First-principles data

Within HISS, Ga₂V₂O₇ (C2/m, #12) is found to have a calculated bandgap energy of 1.3 eV.

Within HSE06, TaSi₃Ge₄ (P-43m, #215) (remark: doubtful: it includes the strain energy of another functional's geometry) is found to have a formation energy of 0.5 eV/atom.

An atomically thin sheet of ordered HfS₁.₅Se₀.₅ (P2₁/m, #11) (number of layers: 2) was studied in r²SCAN+rVV10, where its ionization potential equals 6.3 eV.

NiAgCu₆ (Pm, #6) was studied in MS0, where its DOS near E_F (about ±0.4 eV) equals 0.443 states/eV per atom.

A (001) slab of Nb₂Mo (I4/mmm, #139) (d_slab = 14.6 Å) was studied in PBEsol, where its work function Φ equals 3.9 eV.

Within AM05, Mg₂MoWSe₈ (P2, #3) is found to have a formation energy of -0.4 eV/atom.

A (10-10) slab of Ti₆AuAs₂ (P-62m, #189) (d_slab = 6.1 Å) was studied in r²SCAN, where its E_surf equals 2.0 J/m².

Within r²SCAN, the (100) surface of Pd8As2P (C2/m) (20.2 Å film) is found to have a DOS near E_F (about ±0.2 eV) of 0.378 states/eV per atom.